AsHfRh (space group Pnma); DFT (r2SCAN); Hf 5d PDOS per atom integrated over occupied states 3.1; mean energy of the filled hafnium 5d states measured from the Fermi level -3.13 eV; Rh 4d PDOS per atom integrated over occupied states 8.3; mean energy of the filled rhodium 4d states measured from the Fermi level -3.02 eV; As 4s PDOS per atom integrated over occupied states 1.4; mean energy of the filled arsenic 4s states measured from the Fermi level -12.75 eV
GaInLa<sub>2</sub> (space group Fm-3m); DFT (r2SCAN); La 5d PDOS per atom integrated over occupied states 2.2; mean energy of the filled lanthanum 5d states measured from the Fermi level -1.80 eV; La 4f PDOS per atom integrated over occupied states 0.1; mean energy of the filled lanthanum 4f states measured from the Fermi level -0.99 eV; In 5s PDOS per atom integrated over occupied states 1.2; mean energy of the filled indium 5s states measured from the Fermi level -5.37 eV
Fe2RuGe (space group Pmmm); DFT (r2SCAN); Fe 3d PDOS per atom integrated over occupied states 6.7; mean energy of the filled iron 3d states measured from the Fermi level -2.80 eV; Ru 4d PDOS per atom integrated over occupied states 7.5; mean energy of the filled ruthenium 4d states measured from the Fermi level -3.02 eV; Ge 4s PDOS per atom integrated over occupied states 1.3; mean energy of the filled germanium 4s states measured from the Fermi level -10.13 eV
ErI<sub>6</sub>KSn (space group P312); r2SCAN+rVV10; I 5p PDOS per atom integrated over occupied states 5.4; occupied I 5p band center relative to the valence band maximum -1.79 eV
Ag<sub>2</sub>BaIn<sub>2</sub> (space group I4/mmm); DFT (r2SCAN); Ba 5p PDOS per atom integrated over occupied states 6.0; mean energy of the filled barium 5p states measured from the Fermi level -13.95 eV; Ag 4d PDOS per atom integrated over occupied states 9.8; mean energy of the filled silver 4d states measured from the Fermi level -4.97 eV; In 5s PDOS per atom integrated over occupied states 1.4; mean energy of the filled indium 5s states measured from the Fermi level -5.57 eV
NiPdSe<sub>4</sub>V (space group Imma); DFT (r2SCAN); Se 4p PDOS per atom integrated over occupied states 4.5; mean energy of the filled selenium 4p states measured from the Fermi level -3.61 eV
CuPtSi<sub>2</sub>Y (space group P4/nmm); DFT (r2SCAN); Si 3p PDOS per atom integrated over occupied states 3.1; mean energy of the filled silicon 3p states measured from the Fermi level -3.91 eV
BCaIr<sub>2</sub>Zn<sub>2</sub> (space group P4/mmm); DFT (r2SCAN); Ir 5d PDOS per atom integrated over occupied states 8.2; mean energy of the filled iridium 5d states measured from the Fermi level -3.36 eV; Zn 3d PDOS per atom integrated over occupied states 10; mean energy of the filled zinc 3d states measured from the Fermi level -7.33 eV; B 2p PDOS per atom integrated over occupied states 2.7; mean energy of the filled boron 2p states measured from the Fermi level -4.60 eV
Au<sub>2</sub>S (space group P4/nmm); r2SCAN+rVV10; Au 5d PDOS per atom integrated over occupied states 9.6; mean energy of the filled gold 5d states measured from the Fermi level -4.05 eV; S 3p PDOS per atom integrated over occupied states 4.6; mean energy of the filled sulfur 3p states measured from the Fermi level -4.64 eV
CaIn<sub>2</sub>La (space group Fm-3m); DFT (r2SCAN); In 5p PDOS per atom integrated over occupied states 2.3; mean energy of the filled indium 5p states measured from the Fermi level -1.59 eV
Au<sub>6</sub>CaPd (space group P4/mmm); DFT (r2SCAN); Pd 4d PDOS per atom integrated over occupied states 9.5; mean energy of the filled palladium 4d states measured from the Fermi level -1.99 eV; Au 5d PDOS per atom integrated over occupied states 9.8; mean energy of the filled gold 5d states measured from the Fermi level -4.39 eV
F<sub>7</sub>GeTl<sub>3</sub> (space group Cm); r2SCAN+rVV10; Ge 4p PDOS per atom integrated over occupied states 0.7; occupied Ge 4p band center relative to the valence band maximum -5.69 eV; F 2p PDOS per atom integrated over occupied states 5.6; occupied F 2p band center relative to the valence band maximum -3.53 eV
C<sub>14</sub>H<sub>12</sub>Ag<sub>2</sub>N<sub>2</sub>O<sub>4</sub> (space group C2/c); r2SCAN+rVV10; N 2p PDOS per atom integrated over occupied states 3.5; occupied N 2p band center relative to the valence band maximum -5.16 eV; H 1s PDOS per atom integrated over occupied states 0.7; occupied H 1s band center relative to the valence band maximum -6.07 eV
CuSnTi<sub>2</sub> (space group P4/mmm); DFT (r2SCAN); Sn 5p PDOS per atom integrated over occupied states 3.3; mean energy of the filled tin 5p states measured from the Fermi level -3.50 eV
C<sub>14</sub>H<sub>15</sub>ClO<sub>2</sub>S (space group P-1); r2SCAN+rVV10; S 3p PDOS per atom integrated over occupied states 2.8; occupied S 3p band center relative to the valence band maximum -4.89 eV; Cl 3p PDOS per atom integrated over occupied states 5.1; occupied Cl 3p band center relative to the valence band maximum -3.32 eV
Hf<sub>3</sub>N<sub>8</sub>TaZr<sub>3</sub> (space group R-3m); DFT (r2SCAN); Hf 5d PDOS per atom integrated over occupied states 2.2; mean energy of the filled hafnium 5d states measured from the Fermi level -4.85 eV; Zr 4d PDOS per atom integrated over occupied states 2.4; mean energy of the filled zirconium 4d states measured from the Fermi level -4.24 eV; Ta 5d PDOS per atom integrated over occupied states 2.8; mean energy of the filled tantalum 5d states measured from the Fermi level -5.41 eV
C13H13BrCuN2O2 (space group P-1); r2SCAN+rVV10; N 2p PDOS per atom integrated over occupied states 3.5; occupied N 2p band center relative to the valence band maximum -5.47 eV; H 1s PDOS per atom integrated over occupied states 0.6; occupied H 1s band center relative to the valence band maximum -5.94 eV; Cu 3d PDOS per atom integrated over occupied states 9.3; occupied Cu 3d band center relative to the valence band maximum -2.56 eV
TiMo(PO4)3 (space group R3c); r2SCAN+U; Ti 3d PDOS per atom integrated over occupied states 1.9; occupied Ti 3d band center relative to the valence band maximum -4.90 eV; Mo 4d PDOS per atom integrated over occupied states 3.5; occupied Mo 4d band center relative to the valence band maximum -5.12 eV; P 3p PDOS per atom integrated over occupied states 1.0; occupied P 3p band center relative to the valence band maximum -6.20 eV
La5CoIn2 (space group Pbam); DFT (r2SCAN); La 5d PDOS per atom integrated over occupied states 2.2; mean energy of the filled lanthanum 5d states measured from the Fermi level -1.31 eV; La 4f PDOS per atom integrated over occupied states 0.1; mean energy of the filled lanthanum 4f states measured from the Fermi level -1.07 eV; Co 3d PDOS per atom integrated over occupied states 7.9; mean energy of the filled cobalt 3d states measured from the Fermi level -1.76 eV
AgGeY (space group P-62m); DFT (r2SCAN); Ge 4p PDOS per atom integrated over occupied states 3.4; mean energy of the filled germanium 4p states measured from the Fermi level -2.60 eV
C<sub>4</sub>H<sub>12</sub>FeN<sub>10</sub>S<sub>4</sub> (space group P-1); r2SCAN+rVV10; Fe 3d PDOS per atom integrated over occupied states 6.7; occupied Fe 3d band center relative to the valence band maximum -1.04 eV; C 2p PDOS per atom integrated over occupied states 2.0; occupied C 2p band center relative to the valence band maximum -6.10 eV; N 2p PDOS per atom integrated over occupied states 3.6; occupied N 2p band center relative to the valence band maximum -6.71 eV
Y2FeAl8 (space group P4/mmm); DFT (r2SCAN); Y 4d PDOS per atom integrated over occupied states 2.7; mean energy of the filled yttrium 4d states measured from the Fermi level -2.48 eV; Fe 3d PDOS per atom integrated over occupied states 7.0; mean energy of the filled iron 3d states measured from the Fermi level -2.01 eV; Al 3p PDOS per atom integrated over occupied states 2.1; mean energy of the filled aluminum 3p states measured from the Fermi level -3.24 eV
C<sub>5</sub>H<sub>5</sub>ON<sub>3</sub> (space group P-1); r2SCAN+rVV10; N 2p PDOS per atom integrated over occupied states 3.6; occupied N 2p band center relative to the valence band maximum -4.38 eV
Cs2TiBr6 (space group Fm-3m); r2SCAN+rVV10; Cs 5p PDOS per atom integrated over occupied states 6.0; occupied Cs 5p band center relative to the valence band maximum -6.52 eV; Ti 3d PDOS per atom integrated over occupied states 2.5; Br 4p PDOS per atom integrated over occupied states 5.5; occupied Br 4p band center relative to the valence band maximum -1.46 eV
InNi<sub>9</sub>Y<sub>2</sub> (space group Cmmm); DFT (r2SCAN); In 5p PDOS per atom integrated over occupied states 2.5; mean energy of the filled indium 5p states measured from the Fermi level -3.49 eV
Al<sub>4</sub>Au<sub>2</sub>GaLa (space group P4/nmm); DFT (r2SCAN); La 5d PDOS per atom integrated over occupied states 2.2; mean energy of the filled lanthanum 5d states measured from the Fermi level -2.46 eV; La 4f PDOS per atom integrated over occupied states 0.2; mean energy of the filled lanthanum 4f states measured from the Fermi level -1.67 eV; Au 5d PDOS per atom integrated over occupied states 9.5; mean energy of the filled gold 5d states measured from the Fermi level -6.01 eV
Ba2Pd4AgIn3 (space group P-4m2); DFT (r2SCAN); Ba 5p PDOS per atom integrated over occupied states 6.0; mean energy of the filled barium 5p states measured from the Fermi level -13.68 eV; Pd 4d PDOS per atom integrated over occupied states 9.5; mean energy of the filled palladium 4d states measured from the Fermi level -2.79 eV; Ag 4d PDOS per atom integrated over occupied states 9.9; mean energy of the filled silver 4d states measured from the Fermi level -4.60 eV
Br<sub>6</sub>NpRbTl (space group P-31c); r2SCAN+U; Rb 4p PDOS per atom integrated over occupied states 6.0; occupied Rb 4p band center relative to the valence band maximum -9.31 eV; Tl 6s PDOS per atom integrated over occupied states 2.0; occupied Tl 6s band center relative to the valence band maximum -3.38 eV; Tl 6p PDOS per atom integrated over occupied states 0.7; Np 6d PDOS per atom integrated over occupied states 2.2
SrNbO2N (space group Ima2); DFT (r2SCAN); Nb 4d PDOS per atom integrated over occupied states 2.7; occupied Nb 4d band center relative to the valence band maximum -4.31 eV; O 2p PDOS per atom integrated over occupied states 5.0; occupied O 2p band center relative to the valence band maximum -3.62 eV; N 2p PDOS per atom integrated over occupied states 4.2; occupied N 2p band center relative to the valence band maximum -2.45 eV
Ir<sub>2</sub>Se<sub>3</sub> (space group R-3c); DFT (r2SCAN); Ir 5d PDOS per atom integrated over occupied states 7.7; occupied Ir 5d band center relative to the valence band maximum -2.90 eV; Se 4p PDOS per atom integrated over occupied states 4.3; occupied Se 4p band center relative to the valence band maximum -4.35 eV
B<sub>2</sub>Co<sub>5</sub>NiSc<sub>2</sub> (space group P4/mbm); DFT (r2SCAN); B 2p PDOS per atom integrated over occupied states 2.8; mean energy of the filled boron 2p states measured from the Fermi level -4.04 eV
CsPuIrO6 (space group C2/m); r2SCAN+U; Cs 5p PDOS per atom integrated over occupied states 5.9; mean energy of the filled cesium 5p states measured from the Fermi level -7.50 eV; Pu 6d PDOS per atom integrated over occupied states 1.5; mean energy of the filled plutonium 6d states measured from the Fermi level -4.22 eV; Pu 5f PDOS per atom integrated over occupied states 4.8; mean energy of the filled plutonium 5f states measured from the Fermi level -2.02 eV